First-principles data

| crystal | symmetry | theory | bulk elastic modulus [GPa] | experiment |
|---|---|---|---|---|
| Ni2IrSn4 | R-3m, rhombohedral | r2SCAN | 118 | - |
| LiZn3 | R32 | r2SCAN | 66 | - |
| cristobalite-type germanium dioxide | P41212, tetragonal | r2SCAN | 20 | GeO2 (rutile, P42/mnm): bulk modulus 258 GPa (K' assumed 7) |
| YHfPd6 | Fm-3m | r2SCAN | 167 | - |